DFT results

r2SCAN+rVV10 on a learned potential's paths predicts that migration of the Sn vacancy in monoclinic ordered Sn0.5Ge0.5Te (Pm) (ion charge: 2, path: the easiest that leads in all three directions) has a migration barrier in all three directions by its own sites alone of 1.91 eV.
r2SCAN on a learned potential's paths predicts that migration of the Al vacancy in tetragonal ordered In0.5Al0.5P (P-4m2) (ion charge: 3, path: the easiest that leads in all three directions) has a migration barrier in all three directions by its own sites alone of 3.35 eV.
r2SCAN+rVV10 on a learned potential's paths gives Bi migration by the vacancy mechanism in BiSbS3 (Pnma) (charge: 3, path: the easiest that leads in all three directions) a migration barrier in all three directions by its own sites alone of 2.25 eV.